When NiAuIn in No. 74 is calculated with PBEsol, the mean atomic volume is 18.0 Å³/atom.
We ran PET-OMat-S (machine-learned potential) on K2MgZrSe3S in No. 12 (C2/m chemical order, 44% hetero-pairs) and found that its mean atomic volume is 26.0 Å³/atom.